First-principles data

CdHg₃Zn₂S₆ (P3m1, No. 156) was studied in PET-MAD-S 1.6 (machine-learned potential), where its elastic constant C44 equals 16.16 GPa, its Voigt-Reuss-Hill Poisson ratio ν_VRH equals 0.365, its polycrystalline longitudinal sound velocity equals 3.741 km/s, its speed of sound (shear waves, polycrystal) equals 1.723 km/s and its Debye characteristic temperature from elastic data equals 201.2 K.
Within PET-OMAD-S (machine-learned potential), LaPd2In (R-3m) is found to have an elastic constant C44 of 18.76 GPa, a Voigt-Reuss-Hill Poisson ratio ν_VRH of 0.350, a polycrystalline longitudinal sound velocity of 3.425 km/s, a speed of sound (shear waves, polycrystal) of 1.644 km/s and a Debye characteristic temperature from elastic data of 196.9 K.
Within MACE-MPA-0 (machine-learned potential), La₂CdCuSi₂ (P6̄m2, No. 187) is found to have an elastic constant C44 of 42.71 GPa, a Voigt-Reuss-Hill Poisson ratio ν_VRH of 0.245, a polycrystalline longitudinal sound velocity of 4.449 km/s, a speed of sound (shear waves, polycrystal) of 2.586 km/s and a Debye characteristic temperature from elastic data of 298.6 K.
Within MACE-MPA-0 (machine-learned potential), ZrSc₃Mo₆Cr₂ (R3m, No. 160) is found to have an elastic constant C44 of 51.03 GPa, a Voigt-Reuss-Hill Poisson ratio ν_VRH of 0.321, a polycrystalline longitudinal sound velocity of 5.574 km/s, a speed of sound (shear waves, polycrystal) of 2.865 km/s and a Debye characteristic temperature from elastic data of 368.6 K.
Ga₈PAs₆Sb (R3m, No. 160) was studied in PET-OMat-S (machine-learned potential), where its elastic constant C44 equals 33.04 GPa, its Voigt-Reuss-Hill Poisson ratio ν_VRH equals 0.237, its Vickers hardness HV from an empirical formula equals 5.564 GPa, its polycrystalline longitudinal sound velocity equals 4.636 km/s, its speed of sound (shear waves, polycrystal) equals 2.720 km/s and its Debye characteristic temperature from elastic data equals 310.5 K.
Within MACE-MPA-0 (machine-learned potential), Mn₂Hg₂STe₃ (R3m, No. 160) is found to have an elastic constant C44 of 9.80 GPa, a Voigt-Reuss-Hill Poisson ratio ν_VRH of 0.366, a polycrystalline longitudinal sound velocity of 3.040 km/s, a speed of sound (shear waves, polycrystal) of 1.396 km/s and a Debye characteristic temperature from elastic data of 146.8 K.
Sr₃AlIn₂ (P4/mmm, No. 123) was studied in PET-OMat-S (machine-learned potential), where its elastic constant C44 equals 30.46 GPa, its Voigt-Reuss-Hill Poisson ratio ν_VRH equals 0.240, its polycrystalline longitudinal sound velocity equals 3.530 km/s, its speed of sound (shear waves, polycrystal) equals 2.065 km/s and its Debye characteristic temperature from elastic data equals 212.9 K.
W₃MoC₂Si₂ (P3m1, No. 156) was studied in PET-OMat-S (machine-learned potential), where its elastic constant C44 equals 146.3 GPa, its Voigt-Reuss-Hill Poisson ratio ν_VRH equals 0.317, its polycrystalline longitudinal sound velocity equals 5.576 km/s, its speed of sound (shear waves, polycrystal) equals 2.888 km/s and its Debye characteristic temperature from elastic data equals 410.1 K.